Simulation summary

crystal, symmetry, functional, result
Mg2RuIrSn4, Amm2, r2SCAN, interband contribution to ε_2 at 3 eV 17; interband contribution to ε_2 at 5 eV 11
Cs2KGaP2, Ibam, r²SCAN+rVV10, electron band mass 0.24 m_0
NpB6 (neptunium hexaboride), #221, r2SCAN, volume 10 Å³ per atom
MnF4 (manganese(IV) fluoride), #14, r²SCAN+U+rVV10, band-gap shift per unit pressure -8.1 meV/GPa; computed volume deformation potential of the band gap a_V 0.20 eV; computed volume deformation potential of the minimum direct band gap 0.17 eV; d ln M/d ln V 0.04; B 25.2 GPa
Sr2Ti3O8, #12, r2SCAN, energy separation between the two highest valence bands 0.11 eV
CrRh7, #225, r2SCAN, d_NN(Cr–Rh) 2.68 Å; Rh–Rh nearest-neighbor distance 2.68 Å
TiAg3, #129, r2SCAN, interband contribution to ε_2 at 3 eV 4.1; interband contribution to ε_2 at 5 eV 5.0
Sc8CN3S4, #166, r2SCAN, reflectance trough wavelength 630 nm; reflectivity at the dip wavelength 17 %
SrW6S8, #148, r2SCAN, d_NN(W–S) 2.40 Å; d_NN(Sr–S) 2.84 Å
SrMgAgAl2, #44, r2SCAN, Sr 4d PDOS at E_F (states/eV/Sr atom) 0.62; Ag 4d PDOS at E_F (states/eV/Ag atom) 0.047; Al 3p PDOS at E_F (states/eV/Al atom) 0.52
ErIrGe, #62, r2SCAN, average interband ε₂ between 800 and 2500 nm 22
BiMn2InO6, #146, r²SCAN+U, electron band mass 1.30 m_0
Na4TcO5, #2, r2SCAN, volume 12 Å³ per atom
LaAgZnGa2, #119, r2SCAN, main component V_zz of the EFG tensor at Zn -2.10 ×10²¹ V/m²; asymmetry parameter of the electric field gradient at Zn 0.00; Zn quadrupolar coupling constant C_Q (absolute value) 6.19 MHz; highest zero-field quadrupole resonance frequency of the Zn nuclei 1.86 MHz; main component V_zz of the EFG tensor at Ga 2.02 ×10²¹ V/m²; asymmetry parameter of the electric field gradient at Ga 0.10
NiRh2IrAl4, R-3m, r2SCAN, E_form -1.0 eV/atom
MgNiRhGe, #216, r2SCAN, average partial charge on magnesium by Bader partitioning 1.61 e; average partial charge on nickel by Bader partitioning -0.40 e; average partial charge on rhodium by Bader partitioning -1.14 e; average partial charge on germanium by Bader partitioning -0.07 e